DFT results

D019 Co3W (P63/mmc, no. 194)
functional: r2SCAN
shear modulus of elasticity: 133 GPa
E-modulus: 340 GPa